At the binary-encounter-Bethe (BEB) theory on G0W0 levels//ωB97X-D3(BJ) level, gaseous iBu (name: isobutyl radical) (remark: not checked against measurements) shows an E(σ$_{max}$) for electron-impact ionization of 72 eV.
At the r2SCAN+rVV10 level, rutile TiO$_2$ with 2 Ti replaced by W, plus 1 Ti vacancy, per 16 formula units (lowest arrangement found, stress-free, space group Fmmm, the ideal rutile cell's axes a ≤ b) (remark: not checked against measurements; functionals disagree on whether it's polar; undoped rutile TiO2 comes out much too soft; includes local shifts around the defects) shows a point-charge polarization with formal ionic charges of 0.0 μC/cm².